Within PBEsol ΔSCF on r²SCAN+rVV10 geometries, a surface Hf atom (bonded to 6 O, and to N of the adsorbate; 1.7 Å below the adsorbate-free surface's top heavy atom; one of 2 alike) beside the adsorbed product of the step O-Hf(NEtMe)3* → O-Hf(NEtMe)(NMeCHMe)* + HNEtMe (earlier: Hf(NEtMe)4 binds at O-H and loses NEtMe as HNEtMe) on HfO$_2$(-111) (monoclinic, hydroxylated, 2.3 terminal OH nm⁻² + 2.3 bridging OH nm⁻²) (adsorbed at a surface density of 0.76 × 10¹⁴ per cm²) (remark: its lab check passed, but had no case like this; its calibration, in a metal, may not carry over; the product may have lower forms; less sure, as electrons probably drifted into a level that the hole pulls down; less sure for a transition metal in a compound) is found to have a BE(Hf 4f7/2) relative to E$_{vac}$ of the surface prior to adsorption (single-line experimental calibration) of 20.79 eV.
A Hf atom (in C12H15Hf; bonded to H and 10 C, and to O of the surface) of the adsorbed product of the step O-Hf(MeCp)2(OMe)* → O-HfH(MeCp)2* + H2C=O (earlier: Hf(MeCp)2Me(OMe) binds at O-H and loses Me as CH4) on α-cristobalite SiO$_2$(101) surface with 4.9 single silanol groups per nm² (adsorbed at a surface density of 0.61 × 10¹⁴ per cm²) was studied in r²SCAN ΔSCF on r²SCAN+rVV10 geometries (remark: its lab check passed, but had no case like this; its calibration, in a metal, may not carry over; the product may have lower forms; less sure for a transition metal in a compound), where its BE(Hf 4f7/2) relative to E$_{vac}$ of the surface prior to adsorption (single-line experimental calibration) equals 21.53 eV.